Computed values

Calculations on B solute at the (11-23)[1-100] STGB in hcp Ru (1.21 solute atoms per nm²) with RPBE (remark: the same calculation in r2SCAN missed its lab check) yield an impurity segregation energy at its preferred segregation site, relative to its preferred site in bulk ruthenium (negative if bound) of -1.94 eV.